Computed values

Formula  Space group  Functional  Elastic constant C33 [GPa]  Elastic constant C44 [GPa]  Hill-averaged Poisson ratio  Aggregate compressional wave velocity VP [km/s]  Transverse wave speed cT in a polycrystalline solid [km/s]  Debye temperature from elastic constants [K]
OSc₆  P3̄1m, No. 162  HSE06  143.5  37.10  0.264  6.253  3.540  424.0
CuInLa  P6₃/mmc, No. 194  HSE06  58.94  24.94  0.300  3.614  1.931  219.5
Li₂MgN₂Zn  R3m, No. 160  BEEF-vdW  187.8  97.19  0.194  7.681  4.731  715.1
MgZn2O3  P-3m1  PBEsol  311.7  67.91  0.304  6.984  3.705  579.8
CaGeNi₄P₂  P4/mmm, No. 123  PBEsol  230.8  78.40  0.320  5.965  3.068  429.2
In3As2  R-3m  PBEsol  86.03  27.02  0.306  3.645  1.925  222.9
Ba₂O₆TlV  I4/m, No. 87  PBEsol  217.9  23.71  0.366  5.116  2.355  329.6
BaHfV2O8  P-3m1  PBEsol  99.39  25.35  0.323  4.834  2.474  325.4